Simulation summary

Calculations on trigonal Co2AgAl3 in P3m1 with v2-sregTM yield a density of states within about 0.2 eV of the Fermi energy of 0.605 states/eV per atom, a spin polarization near E_F of -48.81 % and a largest atomic spin magnetic moment of 1.898 μ_B.

With r2SCAN+rVV10, we obtain for CuSn3O4 in P4mm (+1% biaxial strain in the (001) plane) a cell parameter a of 3.836 Å, a lattice parameter c of 17.81 Å, a ρ of 6.132 g/cc, a ⟨d_NN⟩ of 2.122 Å, a shortest center-to-vertex distance in the Cu coordination polyhedron of 1.943 Å and a distance from copper to the furthest atom in its first coordination sphere of 1.953 Å.